When CsPbI3 (cesium lead triiodide) in Cmcm is calculated with HSE06, the theoretical minimum direct energy gap is 3.180 eV.